Computed values

Formula & Symmetry & Functional & Result \\
\hline
FeRuSi2 & P4/mmm & r²SCAN & zz component of the Fe electric-field-gradient tensor in its principal axis system -2.59 ×10²¹ V/m²; quadrupole asymmetry parameter for iron 0.73; zz component of the Ru electric-field-gradient tensor in its principal axis system -2.67 ×10²¹ V/m²; quadrupole asymmetry parameter for ruthenium 0.65; magnitude of e²qQ/h at the Ru site 29.7 MHz; frequency of the uppermost Ru NQR line 8.32 MHz \\
cubic Cu$_{3}$B$_{7}$O$_{13}$Cl & - & r²SCAN+U & zz component of the Cu electric-field-gradient tensor in its principal axis system -19.9 ×10²¹ V/m²; quadrupole asymmetry parameter for copper 0.00; magnitude of e²qQ/h at the Cu site 106 MHz; frequency of the uppermost Cu NQR line 52.8 MHz; zz component of the Cl electric-field-gradient tensor in its principal axis system 0.00 ×10²¹ V/m² \\
CaLaN4 & C2 & r²SCAN & zz component of the Ca electric-field-gradient tensor in its principal axis system 1.64 ×10²¹ V/m²; quadrupole asymmetry parameter for calcium 0.03; magnitude of e²qQ/h at the Ca site 1.62 MHz; frequency of the uppermost Ca NQR line 0.347 MHz; zz component of the La electric-field-gradient tensor in its principal axis system 7.85 ×10²¹ V/m²; quadrupole asymmetry parameter for lanthanum 0.45 \\
Ba$_{5}$Au$_{2}$Ga$_{2}$ & Cmce & r²SCAN & zz component of the Ga electric-field-gradient tensor in its principal axis system -6.94 ×10²¹ V/m²; quadrupole asymmetry parameter for gallium 0.93; magnitude of e²qQ/h at the Ga site 28.7 MHz; frequency of the uppermost Ga NQR line 16.3 MHz \\
EuAuIn & Pnma & r²SCAN & zz component of the Eu electric-field-gradient tensor in its principal axis system 6.27 ×10²¹ V/m²; quadrupole asymmetry parameter for europium 0.07; magnitude of e²qQ/h at the Eu site 137 MHz; frequency of the uppermost Eu NQR line 41.0 MHz; zz component of the In electric-field-gradient tensor in its principal axis system 8.18 ×10²¹ V/m²; quadrupole asymmetry parameter for indium 0.60 \\
NiCo3Cr8S16 & R3m & r²SCAN & zz component of the Ni electric-field-gradient tensor in its principal axis system -5.24 ×10²¹ V/m²; quadrupole asymmetry parameter for nickel 0.00; magnitude of e²qQ/h at the Ni site 20.5 MHz; frequency of the uppermost Ni NQR line 10.3 MHz \\
Sc$_{2}$PoS$_{2}$ & Immm & r²SCAN+rVV10 & zz component of the S electric-field-gradient tensor in its principal axis system 0.37 ×10²¹ V/m²; quadrupole asymmetry parameter for sulfur 0.77; magnitude of e²qQ/h at the S site 0.613 MHz; frequency of the uppermost S NQR line 0.336 MHz \\
TlSbO$_{4}$ & Cmmm & r²SCAN & zz component of the Tl electric-field-gradient tensor in its principal axis system 19.9 ×10²¹ V/m²; quadrupole asymmetry parameter for thallium 0.11; zz component of the Sb electric-field-gradient tensor in its principal axis system 12.6 ×10²¹ V/m²; quadrupole asymmetry parameter for antimony 0.60; magnitude of e²qQ/h at the Sb site 165 MHz; frequency of the uppermost Sb NQR line 46.6 MHz \\